Calculated properties

At the GGA-PBEsol level, FeCr$_2$ (P$\bar{3}$m1) shows a density of 8.039 g/cm³, a mean distance to the nearest neighbour of 2.381 Å, a lattice constant a of 4.002 Å, a lattice constant c of 2.381 Å and a shortest distance from Fe to another atom of 2.381 Å.
According to r2SCAN meta-GGA, Fe$_6$CrGe$_6$ (P6/mmm) has a density of 7.764 g/cm³, a mean distance to the nearest neighbour of 2.518 Å, a lattice constant a of 5.017 Å, a lattice constant c of 8.073 Å and a mean distance from the Cr site to its 20 nearest neighbours of 3.069 Å.
At the GGA-PBEsol level, RhSn5U (P4/mmm, tetragonal) shows a density of 9.782 g/cm³, a mean distance to the nearest neighbour of 2.884 Å, a lattice constant a of 4.559 Å, a lattice constant c of 7.632 Å and a mean distance from the Sn site to its first shell of neighbours of 3.145 Å.
According to r2SCAN meta-GGA, BaMgAgGa2 (F222) has a density of 5.583 g/cm³, a mean distance to the nearest neighbour of 2.825 Å, a lattice constant a of 6.678 Å, a lattice constant b of 10.82 Å, a lattice constant c of 20.20 Å and a mean distance from the Ag site to its 4 nearest neighbours of 2.743 Å.
At the rVV10 level, C$_4$Se$_6$ (P2$_1$/c) shows a density of 3.879 g/cm³, a mean distance to the nearest neighbour of 1.768 Å, a lattice constant a of 6.385 Å, a lattice constant b of 6.691 Å, a lattice constant c of 10.81 Å and a β of the conventional cell of 104.8 °.
At the GGA-PBEsol level, Mg$_5$STe$_4$ (Imm2) shows a density of 3.574 g/cm³, a mean distance to the nearest neighbour of 2.655 Å, a lattice constant a of 4.436 Å, a lattice constant b of 22.35 Å, a lattice constant c of 6.224 Å and a mean distance from the Mg site to its 4 nearest neighbours of 2.722 Å.
At the GGA-PBEsol level, Zn$_3$Hg$_3$SSe$_5$ (P3m1) shows a density of 6.765 g/cm³, a mean distance to the nearest neighbour of 2.498 Å, a lattice constant a of 4.114 Å, a lattice constant c of 20.51 Å and a mean distance from the Zn site to its 4 nearest neighbours of 2.481 Å.
At the GGA-PBEsol level, Mg6MnO8 (Fm-3m) (+1% uniaxial strain along [001]) shows a density of 3.710 g/cm³, a mean distance to the nearest neighbour of 2.006 Å, a shortest distance from O to its first shell of neighbours of 1.911 Å, a longest distance from O to its first shell of neighbours of 2.120 Å and a mean transverse strain of -0.230 %.
At the HSE06 hybrid DFT level, calcium hexafluorotitanate (Fm$\bar{3}$m) (+1% biaxial strain in the (001) plane) shows a density of 2.333 g/cm³, a mean distance to the nearest neighbour of 1.920 Å, a shortest distance from F to its first shell of neighbours of 1.868 Å, a longest distance from F to its first shell of neighbours of 1.875 Å and a strain normal to the (001) plane of -0.153 %.
At the r2SCAN meta-GGA level, TaMg$_2$O$_3$ (P$\bar{3}$m1) shows a density of 7.920 g/cm³, a mean distance to the nearest neighbour of 2.095 Å, a lattice constant a of 2.896 Å, a lattice constant c of 8.015 Å and a mean distance from the Ta site to its 6 nearest neighbours of 2.318 Å.
At the rev-vdW-DF2 level, tellurium (P2$_1$2$_1$2$_1$) shows a density of 6.300 g/cm³, a mean distance to the nearest neighbour of 2.912 Å, a lattice constant a of 6.712 Å, a lattice constant b of 6.771 Å, a lattice constant c of 11.84 Å and a shortest distance from Te to another atom of 2.803 Å. Experimentally, Te (hexagonal-rhombohedral, P3121) has a density of 6.25 g/cm³.
At the GGA-PBEsol level, Al$_4$CuScGe$_2$ (R$\bar{3}$m) shows a density of 4.263 g/cm³, a mean distance to the nearest neighbour of 2.513 Å, a lattice constant a of 4.074 Å, a lattice constant c of 29.41 Å and a mean distance from the Sc site to its 6 nearest neighbours of 2.798 Å.
At the HSE06+D3 level, Zn$_3$SiSe$_2$F$_6$ (P$\bar{3}$m1) shows a density of 4.041 g/cm³, a mean distance to the nearest neighbour of 1.950 Å, a lattice constant a of 7.246 Å, a lattice constant c of 4.483 Å and a mean distance from the Se site to its 3 nearest neighbours of 2.304 Å.
At the r2SCAN meta-GGA level, Ag7Tl (Fm-3m) shows a density of 10.95 g/cm³, a mean distance to the nearest neighbour of 2.952 Å, a lattice constant a of 8.349 Å and a mean distance from the Tl site to its 12 nearest neighbours of 2.952 Å.
At the r2SCAN meta-GGA level, W$_5$Mo$_4$ (P$\bar{3}$m1) shows a density of 15.24 g/cm³, a mean distance to the nearest neighbour of 2.729 Å, a lattice constant a of 4.474 Å, a lattice constant c of 8.191 Å and a mean distance from the Mo site to its 14 nearest neighbours of 2.918 Å.
At the r2SCAN meta-GGA level, Mn$_2$Sr$_2$CP$_2$ (C2/m) shows a density of 4.802 g/cm³, a mean distance to the nearest neighbour of 2.197 Å, a lattice constant a of 10.83 Å, a lattice constant b of 3.859 Å, a lattice constant c of 7.117 Å and a β of the conventional cell of 123.4 °.